Calculated properties

compound; symmetry; case; method; remark; result
tetragonal Au₅Ag₄Al; P4/mmm; (110)-oriented surface, film thickness 8.3 Å; r²SCAN; -; surface energy 1.0 J/m2
hexagonal Sc₂ZrO; P6₃/mmc; (11-20)-oriented surface, film thickness 7.9 Å; HISS; doubtful: it includes the strain energy of another functional's geometry; surface energy 1.4 J/m2
NaBa3Ta2O9; P-3m1; neutral Na-on-Ba antisite (site 1 of 2), 30-atom cell; PBEsol; -; DOS near E_F (about ±0.4 eV) 0.693 states/eV per atom
cubic WRh₃; Pm-3m; (311)-oriented surface, film thickness 10.4 Å; vdW-DF3-opt2; -; calculated bandgap 0.0 eV
ScTi2Co3; P4/mmm; Au substituting for Co (13-fold site), 1 in 12; MACE-MPA-0 (machine-learned potential); -; energy of substitution 0.1 eV
tetragonal LaCrCl₂F₄; I4/mmm; -; HSE06; -; cell volume per atom 23 A^3/atom
Co2AgAl; P-6m2; (11-20) surface, 5.3 Å film; r2SCAN+rVV10; -; "DOS near E_F (about ±0.2 eV) 0.565 states/eV per atom; spin polarization near E_F -30.99 %; maximum local spin moment 1.839 Bohr magnetons"
rhombohedral Sc₂SbTe; R3m; -; r²SCAN; -; DOS near E_F (about ±0.4 eV) 0.545 states/eV per atom
Ni3AuIn2; P-6m2; -; r²SCAN; -; DOS near E_F (about ±0.4 eV) 0.672 states/eV per atom
B1 plutonium monoantimonide; -; (001)-oriented surface, film thickness 9.2 Å; HSEsol; -; magnetization M 2.5 μB per atom
triclinic Ru₈PtRh₃; P1; dopants close together; r2SCAN+SOC; -; DOS near E_F (about ±0.4 eV) 0.968 states/eV per atom
monoclinic MgMnF₄; C2/c; -; PET-OMat-S (machine-learned potential); -; cell volume per atom 12 A^3/atom
orthorhombic MnAl₂Ge; Cmcm; (001)-oriented surface, film thickness 15.7 Å; PBEsol; -; magnetization M 0.1 μB per atom
monoclinic Ge₂ZrF₈; C2/m; nanosheet, 3 layers thick; r2SCAN+rVV10; -; "mean nearest-neighbour distance 1.950 Å; z_max − z_min of the atomic positions 12.69 Å; average spacing between neighboring layers 4.958 Å"
trirutile Cr₂TeO₆; -; (001)-oriented surface, film thickness 4.6 Å; PBEsol; -; maximum local spin moment 1.637 Bohr magnetons
hexagonal V₄AuCuC₂; P-6m2; -; vdW-DF3-opt1; -; DOS near E_F (about ±0.4 eV) 0.685 states/eV per atom